First-principles data

We ran PET-OMat-S (machine-learned potential) on beta1-AlCu3 (No. 225) (+1% (111) biaxial strain) and found that its V/N is 12.6 Å³ per atom.